Simulation summary

tetragonal CuNi<sub>4</sub>P<sub>3</sub>Y<sub>2</sub> (space group P-4m2, tetragonal) | DFT (PBEsol) | DOS within ~0.4 eV of E<sub>F</sub> 0.536 states/eV per atom
orthorhombic mercury selenide (space group Pmn2<sub>1</sub>, orthorhombic), (100) facet, film thickness 15.8 Å | hybrid DFT (HSE06) | calculated E<sub>g</sub> (direct) 0.941 eV; vs experimental value: bulk HgSe (F-43m): band gap = 0.0 eV (zero-gap material)
Ba2SrNb2O8 (space group R-3m) | DFT (PBEsol) | E<sub>f</sub> -2.98 eV per atom
triclinic Mo<sub>3</sub>S<sub>3</sub>Se<sub>2</sub>Te (space group P1, triclinic), neutral Mo vacancy (next to 2 S, 2 Se and 2 Te), 36-atom cell, chemical potentials of the pure elements | HSE06+D3(BJ) (remark: doubtful: it includes the strain energy of another functional's geometry) | defect formation enthalpy ΔH<sub>f</sub> 6.04 eV